Computed values

LaAsP (space group P21/c), (010) surface, 13.4 Å film / r²SCAN (remark: doubtful) / work function Φ: 3.40 eV
Ba1 Cu1 P1 S4 (space group I4̄, tetragonal), substitutional cobalt impurity at the copper site (CoCu), 1 in 4 / HSE06 (remark: doubtful) / theoretical width of the largest electronic gap close to EF: 1.958 eV